Simulation summary

Cr2Ir intermetallic (Fd-3m, no. 227) by DFT-r2SCAN => D_calc 13.50 g cm⁻³, energy relative to the most stable decomposition products 212 meV per atom, cohesive energy E_c 4.65 eV atom⁻¹, density of states at the Fermi level 0.63 per eV per atom
Ga4CdSb4S (R3m, no. 160) by the study of doping limits (r2SCAN, against HSE06's band edges) => n-type pinning energy below the CBM -0.12 eV, p-type Fermi level limit above E_v -0.62 eV, max(n-type doping limit below CBM, p-type doping limit above VBM) -0.12 eV
Hg2SeS (P3m1) by r2SCAN+rVV10 => shear modulus G 12 GPa, Young modulus 34 GPa
Rb4HgP2 (rubidium mercury phosphide) (R-3m, no. 166) by DFT-r2SCAN => computed band-gap energy 1.06 eV
SmCsSiS4 (P212121, no. 19) by DFT-HSE06 (remark: 4f levels left out) => computed smallest direct gap 3.88 eV
Sr24Hf5TiO36 (strontium hafnium titanium oxide) (P-3, no. 147) by DFT-r2SCAN => incompressibility 98 GPa
CaTi2Bi2O (calcium titanium bismuth oxide) (P4/mmm, no. 123), (001)-oriented surface by DFT-r2SCAN => surface formation energy 0.27 J/m2
Pd7Au5 intermetallic (P-4m2, no. 115), (112)-oriented surface by DFT-r2SCAN => surface formation energy 1.39 J/m2
SbBF8 (Cmcm, no. 63) by DFT-HSE06 => computed band-gap energy 7.03 eV
LuTaN2 (P63/mmc), neutral N vacancy by r2SCAN with the RPA's correction => N vacancy formation energy with RPA correction 4.46 eV
TiGe64 (titanium germanide) (P-43m, no. 215) by DFT-r2SCAN => shear modulus G 43 GPa, Young modulus 106 GPa
Y3SbTe2 (P-3m1, no. 164) by r2SCAN+rVV10 => incompressibility 67 GPa
K2Ag4Se3 (potassium silver selenide) (C2/m, no. 12) by DFT-r2SCAN => D_calc 5.49 g cm⁻³, energy relative to the most stable decomposition products -12 meV per atom, cohesive energy E_c 2.94 eV atom⁻¹
Ta3Nb2Ge4 (tantalum niobium germanide) (P21/c, no. 14), (20-1)-oriented surface by DFT-r2SCAN => work function Φ 4.38 eV
wurtz-stannite CdAg2SiS4 by DFT-HSE06 => lowest antisite pair formation energy 0.24 eV
BaCuSn3 intermetallic (I4mm, no. 107) by r2SCAN+rVV10 => cell volume per atom 26.4 Å3/atom
Ta4GaB (tantalum gallium boride) (P4/mcc, no. 124), (100)-oriented surface by DFT-r2SCAN => work function Φ 4.44 eV
Pb31VSe32 (lead vanadium selenide) (Pm-3m, no. 221) by DFT (LDA) => net magnetization 0.04 Bohr magnetons per atom
chalcopyrite ZnSnP2 (I-42d) by DFT-r2SCAN => heat of formation -0.28 eV atom⁻¹ [experiment: formation enthalpy = -86.6 kJ/mol, or -0.224 eV/atom]
In2SnTe (indium tin telluride) (Cmcm, no. 63) by DFT-HSE06 => computed band-gap energy 0.00 eV
Y4Se3S2 (C2/m, no. 12), (201)-oriented surface by DFT-r2SCAN => work function Φ 3.25 eV
TaTc intermetallic (Pm-3m, no. 221) by DFT-r2SCAN => net magnetization 0.00 Bohr magnetons per atom
Ra5Ta4O15 (radium tantalum oxide) (P-3m1, no. 164) by DFT-r2SCAN => computed band-gap energy 3.66 eV
Cu2GaAlSe4 (copper gallium aluminum selenide) (I-4, no. 82), (101)-oriented surface by r2SCAN+rVV10 => EA (semi-local DFT) 4.04 eV, semilocal ionisation potential IP = E_vac − E_V 5.20 eV
KGe2N3 (Cmc21) by G₀W₀@r2SCAN => computed fundamental band gap from G₀W₀ 3.67 eV
Pd2Te (Pnma), interstitial He by DFT-r2SCAN (remark: with one Pd atom pushed out of its site, with the framework broken) => He binding energy (one added atom) -1.18 eV
AuSn3Se2 (gold tin selenide) (I4/mmm, no. 139), (001)-oriented surface by DFT-r2SCAN => work function Φ 4.03 eV
Rb3K3Se2S4 (P-62m) by DFT-HSE06 => computed smallest direct gap 2.24 eV, computed electronic band gap E_g with SOC included 1.92 eV
PtLa4Si5O18 (P1, no. 1) by DFT-r2SCAN => incompressibility 82 GPa
SbAsS3 (Pnma, no. 62) by r2SCAN+rVV10 => D_calc 4.11 g cm⁻³, energy relative to the most stable decomposition products 36 meV per atom, cohesive energy E_c 3.23 eV atom⁻¹ [experiment: SbAsS3 (getchellite, P21/c): density = 4.01 g/cm³ (X-ray density from cell)]
rhombohedral BaTiO3 (R3m) by r2SCAN for the defects, against the other code's G0W0 band edges => p-type limit of E_F − E_V(G0W0) 1.14 eV, depth of the n-type pinning level below the G₀W₀ quasiparticle CBM -0.38 eV
CeScSi-type TiTbGe by DFT-r2SCAN => heat of formation -0.82 eV atom⁻¹